Simulation summary

free-standing ZrO2 slab (parent phase: tetragonal P42/nmc, orientation: (110), cation layers: 6), indexed on a 3.6 × 3.6 × 5.2 Å cell, with 1 NH3 taken up on each face per 26 Å² cell
functional: HSE06 on r2SCAN+rVV10 geometries
remark: not checked against measurements; it may have no barrier to the lower form; only metastable
surface formation energy (mean of both faces, relative to the crystal and free NH3 at 0 K): 1.23 J/m^2
energy with respect to the bulk monoclinic (P21/c) phase and isolated NH3 at 0 K: 432.8 meV per cation
ΔE per adsorbed NH3 with respect to the clean film (negative when adsorption is favored): -0.922 eV

Hf0.5Zr0.5O2 (polar orthorhombic Pca2₁) doped with Er on 18.8% of the cation sublattice and charge-balanced by vacancies on 4.69% of O sites, stress-free, one quasi-random Hf13Zr13Er6O61 cell, single domain, axis 1 the long one and 3 along the polarization as counted from fluorite
functional: r2SCAN+rVV10
remark: not checked against measurements; the polar phase is strongly distorted; a more distorted form of the stress-free polar phase is lower
piezoelectric coefficient d31: 1.9 pm/V
piezoelectric coefficient d32: -2.2 pm/V
piezoelectric coefficient d15: 1.7 pm/V
piezoelectric coefficient d24: 10.4 pm/V

amorphous SiO2 surface bearing 4.1 OH groups per nm², reaction [C2F3O2]* + MoCl5 → Cl* + [C2F3O2]MoCl4 at a full inhibitor layer of CF3COOH (bound by CF3COOH + OH* → C2O2F3* + H2O; 3.4 per nm²), less one molecule per cell,, 1.45 nm² cell, gas at 10 Pa
functional: transition-state theory on optB88-vdW//r2SCAN+rVV10
remark: not checked against measurements; one patch of a glass that a learned potential made; the slab has a lower form; with estimated vibrations
log10 of the rate constant from the adsorbed state in s⁻¹ at 400 °C: -1.5

HCl-adsorbed hydroxylated bixbyite In2O3 (111) surface, 3.4 bridging OH groups/nm², coverage 0.56 per nm², reacted: split into Cl (on In) and H (on O), 1 Cl-H bond opened
functional: RPBE-D3//r2SCAN+rVV10
remark: not checked against measurements; other products may be lower
energy change on reactive adsorption of the gas-phase molecule (negative if exothermic): -1.63 eV

diamond-cubic germanium [Fd-3m], Mn at an interstitial site (Mn_i)
functional: DFT-HSE06
r_min(Mn–Ge), charge state q = +2: 2.55 angstrom
r_min(Mn–Ge), charge state q = +1: 2.48 angstrom

splitting of GaO(g) into atomic gallium and atomic oxygen
functional: CCSD(T)//ωB97X-D3(BJ)
remark: not checked against measurements
bond dissociation energy at 0 K: 4.14 eV

layered hexagonal (held flat) Al0.83Sc0.17N with Ga on 50% of the cation sites, stress-free, one quasi-random Ga24Al16Sc8N48 cell
functional: DFT-PBEsol
remark: not checked against measurements
total energy relative to the wurtzite structure: 255.6 meV per formula unit

ZnO:Sb (P63mc, [Sb] = 1.2×10²¹ cm⁻³, 2.78% of Zn sites), periodic array of neutral dopants, at the undoped r2SCAN lattice, site symmetry 3m, no spin-orbit coupling
functional: HSE06 on r2SCAN geometries
remark: this method missed its lab check; another form is close in energy, and other methods may prefer it
free-carrier optical mass for light polarised along c (rigid-band host, equal electron concentration): 0.435 m_0
optical effective mass normal to c of the undoped host at the same electron density in the rigid-band approximation: 0.453 m_0

pristine (110) surface of NiAl, reaction MoO2Cl2 → MoOCl2* + O*, 0.92 nm² cell
functional: r2SCAN+rVV10
remark: other bonds change too
qB(reacting Ni, TS) from Bader charge analysis: -2.00 e
qB(reacting Al, TS) from Bader charge analysis: 1.99 e
qB(reacting Mo, TS) from Bader charge analysis: 1.61 e
qB(reacting O, TS) from Bader charge analysis: -1.57 e

InGaZnO4 [P2/m], Tc on Ga's site, Ga and Zn ordered in rows, charge +3, spin 1/2, about Cs symmetry, nucleus: Tc with 5 O at 1.76 to 2.11 Å, part of the defect and with the most spin
functional: r2SCAN on HSE06 geometries
∫(ρ↑ − ρ↓) dV over the atom's Voronoi cell: 0.698 electrons

B2 HgMg
functional: PBEsol + Boltzmann transport with electron-phonon scattering
remark: the same calculation in r2SCAN missed its lab check on Hall coefficients for a constant mean free path; may not be converged; the functionals disagree on the Hall coefficient's sign; the phonons aren't converged
ordinary RH at 295 K (low-field limit, negative if electron-like): 0.056 ×10⁻¹⁰ m³/C
μ_Hall (T = 295 K, e-ph scattering only): 0.92 cm²/(V s)

bare Mo(110) versus amorphous SiO2 with 4.1 OH per nm², initial uptake of RuO4 with no inhibitor, precursor at 10 Pa
functional: transition-state theory on rev-vdW-DF2//r2SCAN+rVV10 (no better than guessing on published processes)
remark: this method missed its lab check on sticking probabilities; first steps on ideal surfaces, not a film's selectivity; one patch of a glass that a learned potential made; the limits are for a further step that takes 1 s or no time; the slab has a lower form; this approach missed its lab check on selectivity; uptake on Mo(110) may be too high
lower bound on log10(r_uptake on Mo(110) / r_uptake on SiO2) at 150 °C: 12.2
lower bound on log10(r_uptake on Mo(110) / r_uptake on SiO2) at 250 °C: 10.7
lower bound on log10(r_uptake on Mo(110) / r_uptake on SiO2) at 350 °C: 9.6
upper bound for the uptake rate on Mo(110) relative to that on SiO2, as log10, at 150 °C: 24.7
upper bound for the uptake rate on Mo(110) relative to that on SiO2, as log10, at 250 °C: 23.1
upper bound for the uptake rate on Mo(110) relative to that on SiO2, as log10, at 350 °C: 21.9